Calculated properties

Q: What does r2SCAN give for wurtzite Al0.67Sc0.33N with Mg on 8.33% of the cation sites and O on 8.33% of the anion sites (stress-free, one quasi-random Al28Sc16Mg4N44O4 cell)?
A: The c-axis longitudinal speed of sound under open-circuit conditions is 8.57 km/s.

Task: estimate the r2SCAN with HSE06 band edges result for a Bi substitutional on Al in InAl7N8 [Cm, monoclinic] (ordered alloy, lattice site 2a, coordination shell N ×4 at avg. 1.91 Å, Δμ(Bi) = -0.17 eV, Δμ(Al) = -3.06 eV w.r.t. the pure elements) (remark: not checked against measurements).
Answer: formation energy in the +2 charge state with the Fermi level at the valence band maximum 0.24 eV, formation energy in the +1 charge state with the Fermi level at the valence band maximum 1.73 eV, formation energy in the 0 charge state with the Fermi level at the valence band maximum 3.99 eV, formation energy in the -1 charge state with the Fermi level at the valence band maximum 8.51 eV and formation energy with the Fermi level at midgap 3.99 eV

Task: estimate the r2SCAN ΔSCF result for the mean line of the regular N atoms inside the electrode in a stack of TaN(001)/amorphous Al2O3/TaN(001) (remark: one small model of the interface; the stack has a lower, rebuilt form).
Answer: N 1s core-level binding energy referenced to EF and calibrated against one experimental peak 397.99 eV

Task: estimate the r2SCAN result for Al (fcc) Σ=5 symmetric tilt GB, GB plane (310), rotation axis [001] (remark: not checked against measurements).
Answer: W_sep (work of separation) 1.70 J m⁻²